Sb2Te3, recoiling Te atom, tetradymite structure, bonded to 6 Sb, 140-atom cell at 0 K, at r2SCAN+rVV10's lattice, kicked about 3° off [11-20], 45° from pointing at a bonded neighbour, on a line that passes 0.2 Å from the Te atom 4.3 Å ahead | r2SCAN molecular dynamics | peak displacement of the struck atom (6.91 eV recoil): 1.83 Å | peak displacement of the struck atom (9.95 eV recoil): 2.21 Å | peak displacement of the struck atom (11.9 eV recoil): 2.35 Å | peak displacement of the struck atom (14.3 eV recoil): 2.49 Å | peak displacement of the struck atom (17.2 eV recoil): 2.89 Å | peak displacement of the struck atom (20.6 eV recoil): 3.67 Å
HfO₂ (hafnium(IV) oxide), lattice Hf atom given an initial recoil energy, monoclinic baddeleyite structure, axes a < b < c, β = 99°, bonded to 7 O, 192-atom cell at 0 K, kicked about 3° off [010], 38° from pointing at a bonded neighbour, on a line that passes 1.3 Å from the O atom 1.6 Å ahead | r2SCAN molecular dynamics | peak displacement of the struck atom (11.9 eV recoil): 1.55 Å | peak displacement of the struck atom (14.3 eV recoil): 2.32 Å | peak displacement of the struck atom (17.2 eV recoil): 2.57 Å | peak displacement of the struck atom (20.6 eV recoil): 2.80 Å | peak displacement of the struck atom (24.8 eV recoil): 3.03 Å | peak displacement of the struck atom (29.7 eV recoil): 3.26 Å